When an Au interstitial in rock-salt PbSe is calculated with HSE06, the distance from the Au atom to its nearest neighbour, Se (charge +1) is 2.42 Å.